V₃MoO₆ [R3, #146]; r2SCAN+U; highest phonon frequency 671 cm-1; mean phonon frequency 368 cm-1; Debye temperature of the mean phonon frequency 707 K; widest phonon gap 13 cm-1; zero point energy 68.5 meV/atom; isochoric specific heat at 298 K 0.550 J/(g K)
Hf₂CP [P6₃/mmc, #194]; r2SCAN meta-GGA; highest phonon frequency 568 cm-1; mean phonon frequency 277 cm-1; Debye temperature of the mean phonon frequency 532 K; widest phonon gap 119 cm-1; zero point energy 51.5 meV/atom; isochoric specific heat at 298 K 0.209 J/(g K)
CuCo₄AlSe₈ [F4̄3m, #216]; r2SCAN meta-GGA; highest phonon frequency 358 cm-1; highest longitudinal phonon frequency at gamma 358 cm-1; mean phonon frequency 203 cm-1; Debye temperature of the mean phonon frequency 390 K; widest phonon gap 46 cm-1; zero point energy 37.8 meV/atom
La2MgSiO6 [R-3]; r2SCAN meta-GGA; highest phonon frequency 772 cm-1; mean phonon frequency 379 cm-1; Debye temperature of the mean phonon frequency 727 K; widest phonon gap 0 cm-1; zero point energy 70.5 meV/atom; isochoric specific heat at 298 K 0.434 J/(g K)
α-FeSO₄ [Cmcm, #63]; r2SCAN+U; highest phonon frequency 1237 cm-1; highest longitudinal phonon frequency at gamma 1236 cm-1; mean phonon frequency 494 cm-1; Debye temperature of the mean phonon frequency 948 K; widest phonon gap 292 cm-1; zero point energy 91.9 meV/atom
AuCd-type MoPt; r2SCAN meta-GGA; highest phonon frequency 251 cm-1; mean phonon frequency 164 cm-1; Debye temperature of the mean phonon frequency 314 K; widest phonon gap 0 cm-1; zero point energy 30.5 meV/atom; isochoric specific heat at 298 K 0.162 J/(g K)
C₁₂H₈MnN₁₀ [P1̄, #2]; r2SCAN+rVV10; highest phonon frequency 3200 cm-1; mean phonon frequency 959 cm-1; Debye temperature of the mean phonon frequency 1839 K; widest phonon gap 871 cm-1; zero point energy 178.3 meV/atom; isochoric specific heat at 298 K 1.01 J/(g K)
EuHCl [P4/nmm, #129]; r2SCAN meta-GGA; highest phonon frequency 1051 cm-1; highest longitudinal phonon frequency at gamma 1051 cm-1; mean phonon frequency 379 cm-1; Debye temperature of the mean phonon frequency 727 K; widest phonon gap 604 cm-1; zero point energy 70.5 meV/atom